formula & case & method & remark & result \\
\hline
M-phase (P21/c) HfO2 (001) film with 6 layers of metal ions and vacuum on both sides & 2 × 1 lateral supercell, no passivation, Dy_Hf ×2 and V_O ×1 per 53 Å² cell, dopants in the outermost cation plane & r²SCAN on r²SCAN+rVV10 geometries & the same calculation in r2SCAN+rVV10 missed its lab check & Dy segregation energy relative to the film centre, negative when favourable -1.011 eV per Dy \\
a 2-atom Nb cluster on bare Si(100), with buckled dimers (p(2×2)) & lowest form found, unreacted with the surface & rev-vdW-DF2 & the same calculation in r2SCAN+rVV10 missed its lab check; may include a change of the surface itself; rests on an intact structure that is metastable against reacting with the surface; the program warned about an electronic state & average energy per atom needed to remove all atoms of the cluster from the surface to vacuum as free atoms 6.08 eV \\